Computed values

| crystal | case | functional | remark | result |
|---|---|---|---|---|
| adsorbate layer of CN on NbSi2(10-12) with Si termination | surface cell area 1.53 nm² | rev-vdW-DF2 | not checked against measurements; the surface itself rearranges; lies above a mixture of thinner and denser layers in rev-vdW-DF2 | adlayer formation energy per adsorbate at 11.1 nm⁻², from CH4(g), NH3(g) and H2(g) 2.46 eV |
| InGaZnO4 (amorphous, low density, 5.53 g/cm³) | O atom (bonded to 1 In, 1 Ga and 2 Zn; 2.78 Å from the defect) at an O vacancy holding one H (charge -1; as H on metal; the missing O was bonded to 1 Ga and 3 Zn; nearest metals Zn at 2.0 Å, Ga at 2.2 Å, Zn at 2.5 Å, Zn at 2.5 Å and Zn at 2.7 Å) | r2SCAN meta-GGA | not checked against measurements; a learned potential made the glass; it may ionize in a larger cell; metals trap two of the electrons, and in HSE06 such forms are almost never as stable as charge +1; without the cell's charged background, about 0.2 eV higher per unit of positive charge; with the core hole its sign may differ | initial-state ΔBE(O 1s) vs. the O mean in the defect-free film 0.32 eV; O 1s binding energy shift in the initial-state approximation, relative to the same atom without the defect 0.31 eV |